Computed values

rhombohedral PtCoO2(0001)/orthorhombic Ag2GeO3(001) Schottky contact by r2SCAN+rVV10 with HSE06 band edges (remark: this method failed a lab check: a barrier's change between two metals on one substrate) => Schottky barrier height for electrons 0.03 eV, Schottky barrier height for holes 1.21 eV
a-Ho0.7Al0.3O1.5 in contact with GaN by r2SCAN with hybrid band edges (remark: a learned potential made the glass; this method failed a lab check: barrier for electrons; 4f levels left out) => conduction band offset E_c(Ho0.7Al0.3O1.5) − E_c(GaN) 1.572 eV
cubic PaN(110)/orthorhombic LaLuO3(001) Schottky contact by r2SCAN+rVV10 with HSE06 band edges (remark: this method failed a lab check: a barrier's change between two metals on one substrate) => Schottky barrier height for electrons 2.25 eV, Schottky barrier height for holes 4.31 eV
amorphous P2Zr2O9 on GaAs by dielectric-dependent PBE0 (remark: a learned potential made the glass; this method failed its lab check) => computed energy gap of the insulator 7.615 eV
3C-SiC(110)/Pt3Si interface by r2SCAN with HSE06 band edges (remark: this method failed its lab check) => Schottky barrier height for electrons 0.56 eV, Schottky barrier height for holes 1.67 eV
Pm-3m LaCd(100) on I-4 ZnAl2Te4(100) by r2SCAN+rVV10 (remark: this method failed a lab check: work of separation) => work of separation 1.88 J/m^2
orthorhombic HfGe2(010)/tetragonal Ba3In2O6(001) Schottky contact by r2SCAN+rVV10 with HSE06 band edges (remark: this method failed a lab check: a barrier's change between two metals on one substrate) => Schottky barrier height for electrons 0.07 eV, Schottky barrier height for holes 2.05 eV
1T-TaSe2–single-layer PdSe2 interface by r2SCAN+rVV10 with HSE06 band edges (remark: this method failed a lab check: a barrier's change between two contacts, against spectra) => Schottky barrier height for electrons 1.227 eV, Schottky barrier height for holes 1.018 eV
Ag in Au at 600 K by r2SCAN => intergranular segregation free energy -0.072 eV, minimum segregation energy -0.046 eV, solute relaxation volume -0.352 Å3
orthorhombic CdP2(100)/cubic GaP(110) stack by r2SCAN+rVV10 with HSE06 band edges => valence band offset E_v(CdP2) − E_v(GaP) -0.13 eV, conduction band offset E_c(CdP2) − E_c(GaP) -0.23 eV
a-HfSiO4 with a crystalline IrRu overlayer by r2SCAN with HSE06 band edges (remark: a learned potential made the glass; doubtful) => Schottky barrier height for holes 3.706 eV
trigonal Ca(OH)2(0001) deposited on tetragonal RuO2(100) by r2SCAN+rVV10 (remark: this method missed its lab check) => film electronic permittivity (out-of-plane) 2.49
a-Al2O3 with a W3Au overlayer by r2SCAN (remark: a learned potential made the glass) => vacuum work function of the separated metal slab 4.449 eV, unrelaxed work of adhesion 1.417 J/m^2
tetragonal ZnGa2Te4(100)/cubic Y3Al5O12(100) stack by r2SCAN+rVV10 with HSE06 band edges => valence band offset E_v(ZnGa2Te4) − E_v(Y3Al5O12) 2.38 eV, conduction band offset E_c(ZnGa2Te4) − E_c(Y3Al5O12) -2.33 eV
cubic Rb2PtCl6(110) deposited on cubic BN(110) by r2SCAN+rVV10 => work of separation 0.26 J/m^2, shortest interatomic distance across the interface 2.19 Å, interface dipole -0.53 eV
rhombohedral AlF3(01-12) deposited on cubic NbN(100) by r2SCAN+rVV10 (remark: an idealized interface; this method failed its lab check) => ion-relaxed inverse interfacial capacitance C_i⁻¹ -3.8 m²/F, EOT increase with ions allowed to relax -1.3 Å